## HfNbSi (space group Ima2)
DFT-PBEsol results
elastic Debye temperature: 445.9 K